Within HSE, substitutional Mn on the Cu site (site 2 of 3) in trigonal Co6NiCu3 [#156] (Mn doping level: 16.7%) is found to have an electronic density of states near the Fermi level (within about 0.4 eV) of 0.332 states/eV per atom, a spin polarisation in the vicinity of the Fermi level of -30.04 %, a total spin magnetic moment of the cell of 29.19 μ_B and a maximum site-projected spin moment of 3.906 μ_B.